DFT results

tetragonal Ni5CuAl4 intermetallic [P4/mmm], (110) slab, 6.1 Å thick / r2SCAN / vacuum work function: 4.83 eV
rhombohedral Ta5W2 intermetallic [R-3m], (0001) slab, 19.5 Å thick / BEEF-vdW / vacuum work function: 3.96 eV
monoclinic tantalum molybdenum selenide (TaMo2Se6) [Cm], sheet, 1-layer / r2SCAN+D3(BJ) / vacuum work function: 5.46 eV
Y4Ru3Ni intermetallic, (100) film, ≈7-Å-thick layer, film plane {110} in the underlying cubic frame, outermost Ni exchanged for Pd / HSE06 / vacuum work function: 3.76 eV
Sc4FeGa intermetallic, (010) film, ~12 Å thick, indexed on the ordered crystal's axes, outermost Sc replaced by Hf / PBEsol / vacuum work function: 3.68 eV
orthorhombic MoTi2Ge2Si4 (001) surface [C222], 6.5 Å thick / HSEsol / vacuum work function: 3.82 eV
monoclinic Pt5Al intermetallic [C2/m], (110) slab, 10.9 Å thick / PBEsol / vacuum work function: 5.20 eV
tetragonal PtPd4Cu4 intermetallic [I4/mmm], (110) slab, 11.4 Å thick / HSE06 / vacuum work function: 4.90 eV